First-principles data

When cubic CrLi3S4 [P-43m, No. 215] is calculated with BLYP, the elastic stiffness coefficient c44 is 3.46 GPa, the largest atomic spin magnetic moment is 1.098 Bohr magnetons and the isotropic Poisson ratio (VRH) is 0.273.
We ran DFT (PBEsol) on Ag [Fm-3m] and found that its elastic stiffness coefficient c44 is 53.11 GPa. Measurements on Ag (Fm-3m) find a C44 of 45.5 GPa (fcc, single crystal).